DFT results

| Compound | System | Method | Remark | Result |
|---|---|---|---|---|
| F diffusion along the Rh(111)/N-terminated TiN(111) coincidence interface | lattices matched 16:13 by surface cells, in-plane rotation 13.9°, TiN lattice strained to fit by -0.4% and -0.4% | RPBE | the same calculation in r2SCAN missed its lab check; an idealized interface; metastable, as the host can rebuild around the defect; some host atoms leave their sites in the lowest form | activation energy difference relative to bulk diffusion, along the easiest direction -0.66 eV; Qgb,min − Q_bulk + E_seg -2.51 eV |
| Bi grain-boundary diffusion in fcc Rh along the Σ5 (310)[001] symmetric tilt boundary | - | r²SCAN | this method missed its lab check; may depend on the cell's width | activation energy difference relative to bulk diffusion, along the easiest direction -1.03 eV; Qgb,min − Q_bulk + E_seg -2.18 eV |
| Nb self-diffusion along the Σ3 (112)[1-10] symmetric tilt grain boundary in bcc Nb | - | GGA-PBEsol | the same calculation in r2SCAN missed its lab check; may depend on the cell's width | activation energy difference relative to bulk diffusion, along the easiest direction -0.33 eV |
| Si self-diffusion along the Σ9 (221)[1-10] symmetric tilt grain boundary in diamond-cubic Si | charge state 0 | GGA-PBEsol | not checked against measurements; not relaxed in its magnetic state | activation energy difference relative to bulk diffusion, along the easiest direction -0.95 eV |